First-principles data

| formula | symmetry | theory | result |
|---|---|---|---|
| Na2PuF6 | Immm | r²SCAN shifted to the HSE06 gap | refractive index na at 589 nm 1.50; refractive index nb at 589 nm 1.53; nc(589 nm) 1.54 |
| MgAlF5 | P212121 | r²SCAN shifted to the HSE06 gap | refractive index na at 589 nm 1.38; refractive index nb at 589 nm 1.39; nc(589 nm) 1.39 |
| Bi2Ge3S6 | #12 | r²SCAN shifted to the HSE06 gap | n(589 nm) at 12° from c 3.93; refractive index at 589 nm for light polarized at 14° to a 4.79; refractive index nb at 589 nm 4.98 |
| RbKIn2Cl8 | #82 | r²SCAN+rVV10 shifted to the HSE06 gap | no(589 nm) 1.70; nc(589 nm) 1.69 |
| KNaAgF6 | C2 | r²SCAN shifted to the HSE06 gap | n(589 nm) at 29° from c 1.66; refractive index nb at 589 nm 1.71; refractive index at 589 nm for light polarized at 28° to a 1.79 |
| Na2Bi(CO3)(PO4) | #11 | r²SCAN shifted to the HSE06 gap | refractive index nb at 589 nm 1.70; refractive index at 589 nm for light polarized at 30° to a 1.72; n(589 nm) at 30° from c 1.77 |
| MgScInS4 | #74 | r²SCAN shifted to the HSE06 gap | refractive index na at 589 nm 2.57; refractive index nb at 589 nm 2.61; nc(589 nm) 2.59 |
| RbAgCuF6 | #5 | r²SCAN shifted to the HSE06 gap | n(589 nm) at 10° from c 1.55; refractive index at 589 nm for light polarized almost perpendicular to the bc plane 1.72; refractive index nb at 589 nm 1.78 |